Calculated properties

[DFT (r2SCAN)] Mg2NiPdGa4 (space group Amm2, #38): states at the Fermi level = 0.31 per eV per atom